compound	system	method	remark	result
(101) face of alpha-cristobalite SiO2 carrying 4.9 hydroxyls per square nanometre as single silanols	C atom (in C7H11NZr; bonded to 3 H and N; one of 2 alike) of the adsorbed product of the step O-Zr(C5H5)(NMe2)2* + H → O-Zr(C5H5)(NMe2)* + HNMe2 (earlier: ZrCp(NMe2)3 binds at O-H and loses NMe2 as HNMe2), at a coverage of 0.61/nm²	PBEsol ΔSCF on r²SCAN+rVV10 geometries	its lab check passed, but had no case like this; the product may have lower forms	BE(C 1s) relative to E_vac of the surface prior to adsorption (single-line experimental calibration) 290.40 eV
β-Si3N4(0001) termination carrying 6.0 NH2 + 6.0 NH per nm²	C atom (in C6H18HfN3; bonded to 3 H and C; one of 2 alike) of the adsorbed product of the step N-Hf(NEtMe)3* + NH3 → N-Hf(NH2)(NEtMe)2* + HNEtMe (earlier: Hf(NEtMe)4 binds at N-H and loses NEtMe as HNEtMe), at a coverage of 0.67/nm²	HSE06 ΔSCF on r²SCAN+rVV10 geometries	its lab check passed, but had no case like this; the product may have lower forms	BE(C 1s) relative to E_vac of the surface prior to adsorption (single-line experimental calibration) 288.51 eV
clean m-ZrO2(-111)	C atom (bonded to 3 H and Si; one of 2 alike) of intact adsorbed SiMe2(NMe2)2, at a coverage of 0.75/nm²	r²SCAN ΔSCF on r²SCAN+rVV10 geometries	its lab check passed, but had no case like this	BE(C 1s) relative to E_vac of the surface prior to adsorption (single-line experimental calibration) 289.59 eV
clean m-HfO2(001)	C atom (bonded to 3 H and C; one of 2 alike) of intact adsorbed acetylacetone (enol), at a coverage of 0.95/nm²	HSE06 ΔSCF on r²SCAN+rVV10 geometries	its lab check passed, but had no case like this; the surface is metastable, as it has a lower form; at best metastable, as a reacted form is lower; a bond of the surface opens	BE(C 1s) relative to E_vac of the surface prior to adsorption (single-line experimental calibration) 290.10 eV
Ru(0001), with a quarter layer of O in hcp hollows (2×2)	C atom (in C9H9O3Ru; bonded to O and Ru) of the adsorbed product of the step Ru(dmbd)(CO)3 → C9H9O3Ru* + H* (Ru(dmbd)(CO)3 dissociates at a C-H bond of one of the diene's methyls; dmbd = 2,3-dimethylbutadiene), coverage 0.99 per nm²	r²SCAN ΔSCF on r²SCAN+rVV10 geometries	its lab check passed, but had no case like this; the product may have lower forms	C 1s XPS peak position on a Fermi-referenced binding-energy scale calibrated with one measured line 286.75 eV
bare Co(0001)	C atom (in C6H5S; bonded to 2 C and S, and to Co of the surface) of reacted PhSH (split into C6H5S (on Co) and H (on Co)), coverage 1.19 per nm²	RPBE ΔSCF on r²SCAN+rVV10 geometries	its lab check passed, but had no case like this; other products may be lower	C 1s XPS peak position on a Fermi-referenced binding-energy scale calibrated with one measured line 284.63 eV
gaseous methylsilane (SiH3Me)	C atom (bonded to 3 H and Si), one molecule in free space	PBEsol ΔSCF on r²SCAN+rVV10 geometries	-	binding energy E_b of the carbon 1s level with respect to the vacuum level on a scale anchored to one measured peak 290.49 eV; XPS chemical shift of C 1s vs. C bonded to 4 H in CH4(g) -0.35 eV
bare a-Al2O3	C atom (in C2H6Al; bonded to 3 H and Al, and to Al of the surface) of reacted AlMe3 (split into C2H6Al (on Al and O) and CH3 (on Al)), at a coverage of 0.90/nm²	PBEsol ΔSCF on r²SCAN+rVV10 geometries	its lab check passed, but had no case like this; one small patch, and a learned potential made the glass; other products may be lower	BE(C 1s) relative to E_vac of the surface prior to adsorption (single-line experimental calibration) 290.62 eV
bare W(110) slab	C atom (bonded to H, N and C, and to W of the surface; one of 2 alike) of intact adsorbed 1,3-dimethylimidazol-2-ylidene, at a coverage of 0.88/nm²	r²SCAN ΔSCF on r²SCAN+rVV10 geometries	its lab check passed, but had no case like this	C 1s XPS peak position on a Fermi-referenced binding-energy scale calibrated with one measured line 285.22 eV
amorphous InGaZnO4 with 6.9 OH per nm²	C atom (in C6H15O3Si; bonded to 3 H and C; one of 3 alike) of the adsorbed product of the step O-H* + Si(OEt)4 → O-Si(OEt)3* + EtOH, coverage 0.86 per nm²	PBEsol ΔSCF on r²SCAN+rVV10 geometries	its lab check passed, but had no case like this; one small patch, and a learned potential made the glass; the surface is metastable, as it has a lower form; the product may have lower forms	BE(C 1s) relative to E_vac of the surface prior to adsorption (single-line experimental calibration) 289.65 eV
bare RuAl (110) substrate	C atom (bonded to 2 C and 2 Co) of intact adsorbed dicobalt hexacarbonyl tert-butylacetylene, at a coverage of 1.00/nm²	RPBE ΔSCF on r²SCAN+rVV10 geometries	its lab check passed, but had no case like this; at best metastable, as a reacted form is lower	C 1s XPS peak position on a Fermi-referenced binding-energy scale calibrated with one measured line 283.74 eV
O(2×1)/Mo(110) with threefold-hollow adsorption at θ_O = 0.5	C atom (in C11H13Hf; bonded to 3 H and Hf) of reacted HfCp2Me2 (split into C11H13Hf (on O) and CH3 (on Mo)), at a coverage of 0.89/nm²	RPBE ΔSCF on r²SCAN+rVV10 geometries	its lab check passed, but had no case like this; other products may be lower	C 1s XPS peak position on a Fermi-referenced binding-energy scale calibrated with one measured line 282.78 eV
(2×1)-reconstructed Si0.5Ge0.5(100) with each dimer atom capped by a single H	C atom (in C5H11O2; bonded to 3 H and C; one of 3 alike) of reacted tBuCOOH (turned into C5H11O2 (with H from the slab, on Si)), at a coverage of 0.82/nm²	HSE06 ΔSCF on r²SCAN+rVV10 geometries	one random arrangement of the alloy; other products may be lower	BE(C 1s) relative to E_vac of the surface prior to adsorption (single-line experimental calibration) 289.72 eV
gaseous (tert-butylimido)tris(diethylamido)niobium (Nb(NtBu)(NEt2)3)	C atom (bonded to 3 H and C; the higher in binding energy of 2 such; one of 6 alike), one molecule in free space	HSE06 ΔSCF on r²SCAN+rVV10 geometries	its lab check passed, but lacked some of these elements	binding energy E_b of the carbon 1s level with respect to the vacuum level on a scale anchored to one measured peak 289.97 eV; XPS chemical shift of C 1s vs. C bonded to 4 H in CH4(g) -0.87 eV
bare NiAl (110) substrate	C atom (bonded to 3 H and N; one of 3 alike) of intact adsorbed AlH3(NMe3), at a coverage of 1.08/nm²	RPBE ΔSCF on r²SCAN+rVV10 geometries	its lab check passed, but had no case like this; the hole is probably overscreened in this small cell; a charge-transfer final state, so the main line may lie higher	C 1s XPS peak position on a Fermi-referenced binding-energy scale calibrated with one measured line 287.12 eV
gaseous tris(acetylacetonato)indium (In(acac)3)	C atom (bonded to H and 2 C; one of 3 alike), isolated molecule	PBEsol ΔSCF on r²SCAN+rVV10 geometries	its lab check passed, but lacked some of these elements	binding energy E_b of the carbon 1s level with respect to the vacuum level on a scale anchored to one measured peak 289.51 eV; XPS chemical shift of C 1s vs. C bonded to 4 H in CH4(g) -1.33 eV